HSE06+D3 predicts that C4H9NO3 (P212121) has a calculated Eg^dir of 7.008 eV.
HSE06 gives Cu2ZnSnS4 (CZTS) (No. 82) (at 16 GPa) a calculated Eg^dir of 1.903 eV and a hole effective mass (harmonic mean over directions) of 0.455 m_e.
HSE06 gives LuCaNaH6 (No. 174) (+0.8% (11-20) biaxial strain) a calculated Eg^dir of 4.772 eV, a strain energy per atom of 0.411 meV per atom and an average in-plane normal stress (+ tensile, − compressive) of 0.938 GPa.
HSE06 gives Cd4HgS4Te (Cm) a calculated Eg^dir of 1.000 eV.
MS-PBEl predicts that Si2H2Cl4 (No. 14) (uniaxially strained by +0.5% along [001]) has a calculated Eg^dir of 5.184 eV.
HSE06 gives CrF6 (chromium hexafluoride) (No. 148) (at 4 GPa) a calculated Eg^dir of 3.082 eV.
PBEsol gives LaLuO3 (Pnma) (-3.6% biaxial strain in the (100) plane) a calculated Eg^dir of 3.999 eV. When unstrained LaLuO3 (perovskite, Pnma) is measured, the optical gap is 5.6 eV.
PBEsol gives TaSrNO2 (No. 26) (uniaxially strained by +2% along [010], zero transverse strain) a calculated Eg^dir of 1.103 eV. Measurements on unstrained TaSrNO2 (perovskite, I4/mcm) find an optical gap of 2.2 eV (diffuse reflectance).
LDA gives ZnSr3S4 (No. 123) a calculated Eg^dir of 1.476 eV.
rMGGAC predicts that InPO (No. 12) has a calculated Eg^dir of 1.430 eV.
GW (G0W0@HSE06) predicts that rhombohedral BiAlO3 (R3c) (-1% biaxial strain in the (10-10) plane) has a calculated Eg^dir of 4.312 eV.
r2SCAN+D3(BJ) gives CI4 (carbon tetraiodide) (No. 121) a calculated Eg^dir of 1.102 eV.
r2SCANh predicts that Mg7PbS6Se2 (No. 156) has a calculated Eg^dir of 2.648 eV.
r2SCAN+rVV10 gives stannite InMn2CuSe4 (uniaxially strained by +1% along [110], zero transverse strain) a calculated Eg^dir of 1.165 eV.
r2SCAN gives RbNbO3 (rubidium niobate) (No. 160) a calculated Eg^dir of 3.870 eV.
vdW-DF2 predicts that C4H6Se4 (No. 14) (using the C4H6S4 cell parameters) has a calculated Eg^dir of 0.372 eV.
HSE06 gives Ca8Te3SeH8 (No. 12) a calculated Eg^dir of 2.015 eV.
HSE06 predicts that YbTlS2 (No. 194) (using the CsYbS2 cell parameters) (remark: 4f levels left out) has a calculated Eg^dir of 2.828 eV, a Hill shear modulus of 17.53 GPa, an E_Hill of 44.07 GPa, a C11 of 72.61 GPa, a C12 of 18.17 GPa and a C13 of 7.69 GPa.
PBE0 predicts that Al2ScLaO6 (No. 164) (uniaxially strained by +1.5% along [11-20]) has a calculated Eg^dir of 6.100 eV and a median photon energy of the optical transitions of 11.85 eV.
HSEsol predicts that GaSr2SiP (No. 11) has a calculated Eg^dir of 0.998 eV.
HSE06 predicts that LiZnBN2 (I-4m2) has a calculated Eg^dir of 4.207 eV, a hole effective mass (harmonic mean over directions) of 0.815 m_e, a Hill shear modulus of 30.65 GPa, an E_Hill of 83.33 GPa, a C11 of 136.7 GPa and a C12 of 52.49 GPa.
r2SCAN+rVV10 predicts that WO2 (tungsten dioxide) (No. 160) has a calculated Eg^dir of 1.671 eV.
M06-2X predicts that CdPbSTe (No. 160) (at 0.5 GPa) has a calculated Eg^dir of 3.495 eV.
HSE06 predicts that GaZnAsS (No. 160) (+0.8% (0001) biaxial strain) has a calculated Eg^dir of 1.811 eV, a strain energy per atom of 1.376 meV per atom and an average in-plane normal stress (+ tensile, − compressive) of 1.259 GPa.